According to rev-vdW-DF2, the carbon-depositing step CCHCHC* → CHCHC* + C* on the (321) face of molybdenum (remark: this method missed its lab check) has an activation energy from the adsorbed reactant of 0.83 eV.
At the transition-state theory on rev-vdW-DF2//r2SCAN+rVV10 level, the reaction Ru(C6H6)(chd) → Ru(C6H6)* + chd (Ru(C6H6)(chd) = (benzene)(1,3-cyclohexadiene)ruthenium) on amorphous MoO3 with 4.1 × 10¹⁴ OH/cm² (model of Mo native oxide) (1.46 nm² surface unit cell, gas-phase pressure of 10 Pa) (remark: this method missed its lab check on sticking probabilities; a lower path may exist; an upper limit; from a constrained structure, not a true saddle; one patch of a glass that a learned potential made; with estimated vibrations) shows a base-10 logarithm of the unimolecular rate constant from the adsorbed state in s⁻¹ at 250 °C of -3.3.
According to transition-state theory on optB88-vdW//r2SCAN+rVV10, the reaction N-[C4H8O]* + Mo(NtBu)2(NMe2)2 → N-Mo(NtBu)2(NMe2)* + [C4H8O]NMe2* (Mo(NtBu)2(NMe2)2 = bis(tert-butylimido)bis(dimethylamido)molybdenum) at a full inhibitor layer of butanal (bound by butanal → C4H8O*; 0.9 per nm²) on amorphous Si3N4 with 4.3×10¹⁴ cm⁻² NH2 and 4.3×10¹⁴ cm⁻² NH (1.16 nm² surface unit cell, gas-phase pressure of 10 Pa) (remark: not checked against measurements; crowded by its periodic images; from a constrained structure, not a true saddle; its edge-sharing tetrahedra may be unusually reactive; one patch of a glass that a learned potential made; the final products' energy is unknown; the slab has a lower form; with estimated vibrations) has a log10(r_net / s⁻¹) per site at 150 °C, competing reactions neglected of -51.0, a log10(r_net / s⁻¹) per site at 250 °C, competing reactions neglected of -40.2 and a log10(r_net / s⁻¹) per site at 350 °C, competing reactions neglected of -34.5.
At the r2SCAN+rVV10 level, butanal adsorbed on bare monoclinic WO3(001) (coverage 0.92 per nm², intact) shows an E_ads (negative for stable adsorption) of -1.42 eV.